## chalcopyrite CdSnP2 (I-42d), (1 0 3)-oriented surface
r²SCAN+rVV10 results
surface energy: 0.8 J/m²

## ScHf2N3 (C2/m), (1 3 1)-oriented surface
r²SCAN+rVV10 results
surface energy: 1.9 J/m²

## Y3Rh (Pnma), (0 2 1)-oriented surface
r2SCAN results
surface energy: 1.1 J/m²

## Co3Sn7 (Im-3m), (3 1 0)-oriented surface, non-spin-polarized
r2SCAN results
surface energy: 0.6 J/m²

## Ni4Sn (Imma), (0 1 3)-oriented surface
r2SCAN results
surface energy: 1.8 J/m²

## ordered In0.25Al0.75As (P-43m), (3 1 0)-oriented surface
r2SCAN results
surface energy: 1.0 J/m²

## BiIrS (P213), (2 1 0)-oriented surface
r2SCAN results
surface energy: 1.0 J/m²

## AgHg2InTe4 (I-42m), (1 1 0)-oriented surface
r2SCAN results
surface energy: 0.2 J/m²

## HgC4F6 (P-1), (1 1 2)-oriented surface
r²SCAN+rVV10 results
surface energy: 0.1 J/m²

## Ti5Sn2 (R-3m), (0001) surface
r2SCAN results
surface energy: 1.3 J/m²

## Bi2O2S (I4/mmm), (1 1 2)-oriented surface
r2SCAN results
surface energy: 0.5 J/m²

## monoclinic LaPO4, (0 0 1)-oriented surface
r2SCAN results
surface energy: 0.7 J/m²